DFT results

| compound | space group | system | method | remark | average DOS within approximately ±0.2 eV of the Fermi level [states/eV per atom] |
|---|---|---|---|---|---|
| In$_5$Al | Cmmm, #65 | - | HSE06 | doubtful | 0.324 |
| HfMoSn$_3$Se$_{10}$ | Cm, #8 | free-standing 2D crystal, 1-layer-thick film | r²SCAN+rVV10 | - | 0.245 |